{"compound": "trigonal MoRu5Co", "space_group": "P3m1", "method": "HSE06", "remark": "doubtful: the cells may be in different spin or electronic states, so their differences needn't come from the stated change", "spin polarisation near the Fermi level [%]": 4.47}